DFT results

We ran r2SCAN on Ta5Pd (No. 65) and found that its length of lattice vector a is 4.660 Å, its b is 13.50 Å, its length of lattice vector c is 3.316 Å, its ρ is 16.09 g cm⁻³, its ⟨dNN⟩ is 2.789 Å and its average nearest-neighbor distance around Pd (CN = 14) is 3.012 Å. When InAl2PAs2 (No. 119) (-1% [110] uniaxial strain) is calculated with LDA, the mean atomic volume is 23 Å3/atom.